Na3CrF6 [P21/c]; r²SCAN; largest spin moment on one atom: 2.870 μB